Computed values

La4SnSe3 (space group I4/mmm) | r²SCAN | unit-cell parameter a 6.246 Å | c 12.49 Å | calculated density 6.209 g/cm³ | avg. NN distance rNN 3.106 Å | shortest Se nearest-neighbour distance 3.078 Å | distance from selenium to the furthest atom in its first coordination sphere 3.124 Å
germanium ditelluride (GeTe2) (space group #140) | r²SCAN | unit-cell parameter a 6.729 Å | c 7.510 Å | calculated density 6.403 g/cm³ | avg. NN distance rNN 2.930 Å | average bond length from Ge to its 8 closest atoms 3.185 Å
BeMg3SeTeS2 (space group #8), under uniaxial strain of +0.8% in the [010] direction | r²SCAN | unit-cell parameter a 14.71 Å | b lattice parameter 4.118 Å | c 7.021 Å | calculated density 3.081 g/cm³ | avg. NN distance rNN 2.348 Å | shortest Te nearest-neighbour distance 2.493 Å
Pt2NiAl3 (space group #160), (11-20)-plane biaxial strain: -0.5% | r²SCAN | unit-cell parameter a 4.040 Å | c 20.77 Å | calculated density 8.938 g/cm³ | avg. NN distance rNN 2.496 Å | shortest Pt nearest-neighbour distance 2.479 Å | distance from platinum to the furthest atom in its first coordination sphere 2.593 Å
Zr3S2Se4 (space group #146), under uniaxial strain of +2% in the [0001] direction | r²SCAN+D3(BJ) | unit-cell parameter a 6.483 Å | c 18.62 Å | calculated density 4.806 g/cm³ | avg. NN distance rNN 2.618 Å | shortest Se nearest-neighbour distance 2.689 Å | distance from selenium to the furthest atom in its first coordination sphere 2.697 Å
ilmenite-type zinc metagermanate | r²SCAN | unit-cell parameter a 4.966 Å | c 13.85 Å | calculated density 6.264 g/cm³ | avg. NN distance rNN 1.896 Å; vs measured: a = 4.957, c = 13.86 Å (ilmenite type, high-pressure phase)
InAsO3 (space group #160) | r²SCAN | unit-cell parameter a 5.812 Å | c 7.987 Å | calculated density 5.069 g/cm³ | avg. NN distance rNN 1.859 Å
Pt2CuAl (space group #139) | r²SCAN | unit-cell parameter a 4.001 Å | c 6.876 Å | calculated density 14.50 g/cm³ | avg. NN distance rNN 2.638 Å | shortest Pt nearest-neighbor distance 2.638 Å